subsurface interstitial F under the Ru(0001) surface, the most weakly bound atom of an adsorbed layer of 5.2 F atoms/nm² (3 per cell), with the others left on the surface, most stable site 2.15 to 4.3 Å deep | rev-vdW-DF2 (remark: metastable, as a structure with a displaced host atom lies lower) | F height above the topmost atoms of the clean surface: -3.35 Å | shortest d(F–Ru): 2.04 Å | nearest-neighbor F–F distance between this atom and the rest of the layer: 6.94 Å | Bader net atomic charge Q(F): -0.72 e